compound	symmetry	case	functional	remark	result
amorphous In-Ga-Zn oxide (In:Ga:Zn = 2:3:1)	-	In atom (bonded to 6 O; to 5 O without the defect; 3.56 Å from the defect) at an O vacancy with one H 2.5 Å away (charge -1; as H on metal; the missing O was bonded to 2 Ga and 1 Zn; the metals nearest to the vacant site are Ga at 1.4 Å, Zn at 1.6 Å, Ga at 2.9 Å, Ga at 3.4 Å and Zn at 3.4 Å)	LAK on r2SCAN geometries	such values missed their lab check, which had only other elements; a learned potential made the glass; metals trap two of the electrons, and in HSE06 such forms are almost never as stable as charge +1	quadrupole coupling constant C_Q of ¹¹⁵In -319 MHz
luzonite Ga0.75Al0.25As	-	Sn replacing Al, ordered structure, atoms exchanged with the bulk elements	HSE06	not checked against measurements	ΔH_f (E_F = E_VBM + E_g/2) 1.35 eV; lowest-formation-energy charge state at midgap 1 e; ΔE_f(q = +1) with the Fermi energy at the VBM 0.51 eV
hydroxylated monoclinic ZrO2(-111), with 4.5 bridging OH per nm²	-	surface O atom (bonded to 3 Zr, and to Hf of the adsorbate; 0.6 Å below the adsorbate-free surface's top heavy atom) beside intact adsorbed HfI4, coverage 0.75 per nm²	PBEsol ΔSCF on r2SCAN+rVV10 geometries	its lab check passed, but had no case like this; a bond of the surface opens	O 1s BE (vs. E_vac of the adsorbate-free surface, one-point calibration to experiment) 535.05 eV; oxygen 1s core-electron binding energy shift (ΔCEBE) from the same level in the substrate 0.22 eV
solid Bi(C3HF6O)3(py)2 (C3HF6O has SMILES [O-]C(C(F)(F)F)C(F)(F)F)	-	molecules packed in space group P32, Z(primitive) = 3	rev-vdW-DF2	this method missed its lab check on differences between like compounds	zero-point energy change on sublimation -4.5 kJ/mol
wurtzite gallium mononitride	P6_3mc	Rh interstitial defect, charge +2, spin 1/2, about Cs symmetry, nucleus: Ga with 4 N at 1.92 to 1.96 Å, 3.88 Å from the atom with the most spin	PBEsol on HSE06 geometries	the isotropic part lacks core polarization	Fermi contact term for ⁶⁹Ga 48.6 MHz; axial hyperfine coupling constant b of ⁶⁹Ga (with A∥ = a + 2b) 4.80 MHz
a Si vacancy with added 2 H near the interface of Si2N2O on Si(001)	-	3.5 Å into the Si from interface 1	r²SCAN	one site in one model; a broken-symmetry spin state; this method missed its lab check	bond length Si-H (q = +1) 1.491 angstrom; ν̃_harm(Si-H), charge state +1 2151 1/cm; anharmonic silicon-hydrogen stretching wavenumber, charge +1 2072 1/cm; harmonic Si–D stretching frequency, charge state +1 1548 1/cm; Si-D stretch frequency including anharmonicity, defect charge +1 1507 1/cm
interfacial Mg in Mo(110)/bcc Ta(110) matched in a coincidence cell	-	0.63 nm² of interface per solute atom, supercell with 9:8 surface cells, rotation angle 19.5°, in-plane strains in Ta of 1.1% and 1.1%	RPBE	not checked against measurements; an idealized interface, with no sites tried inside the Ta; an atom of the conductor has entered the other material	min E_seg vs. substitutional solute in bulk Mo (E_seg < 0: segregation favored) 0.14 eV
aqueous SiH2-Ge on an edge of a ten-atom cage cut from silicon and capped with H, as on a (100) face, with Si elsewhere	-	before reaction begins at the bond denoted by the dash	ωB97M-V/SMD//B3LYP-D4	-	WBI(Si–Ge_leaving) 0.99; IAO net charge q(Si) of the central atom 0.28 e; IAO partial charge of the leaving germanium atom -0.10 e; ε_HOMO -9.390 eV; orbital energy of the possibly diffuse LUMO 0.417 eV
interstitial O in the subsurface of Al-terminated NiAl(100)	-	least tightly bound of 7 adsorbed O per cell (10.6 per nm²), incorporated at its most favorable site 2.15 to 4.3 Å into the slab, with the others kept on the surface	rev-vdW-DF2	the layer reconstructs the surface, and other reconstructions may be lower; a whole plane shifted sideways, so it may depend on the slab's size; metastable, as a structure with another adatom moved lies lower	maximum host displacement Δr_max due to all O atoms in the cell 2.03 angstrom; elastic energy stored in the cell's host lattice by all its oxygen atoms 4.28 eV
Ir(C2H4)2Cp adsorbed on Ir(211) precovered with 1.6 (Cp) per nm²	-	periodic surface cell of 1.82 square nanometres	rev-vdW-DF2	this method missed its lab check on clean surfaces	formation energy (against Ir(C2H4)2Cp(g)) -2.96 eV; adsorption energy difference from the bare surface (positive if weaker) 1.96 eV
ordered Mg0.75Cd0.25Te	P-43m	Ge replacing Te, ordered alloy	r2SCAN+rVV10	the spin is unsure	local magnetic moment on the Ge atom in charge state +1, within its PAW sphere 0.85 Bohr magnetons; local magnetic moment on the Ge atom in charge state 0, within its PAW sphere 0.56 Bohr magnetons; local magnetic moment on the Ge atom in charge state -1, within its PAW sphere 0.28 Bohr magnetons
aqueous conversion of [Sn(C3H4N2)2(H2O)3]²⁺ (roughly square pyramidal, singlet, ligand bound by 2 ring N, protonated at ring N ×2) to [Sn(C3H4N2)2(H2O)2]²⁺ (seesaw, singlet, ligand bound by 2 ring N, protonated at ring N ×2)	-	balanced by liquid water; ligand, in any protonation state: pyrazole	r2SCAN-D4/SMD//B3LYP-D4 with no outer waters	not checked against measurements	standard-state Gibbs free energy change (25 °C) -4.7 kJ/mol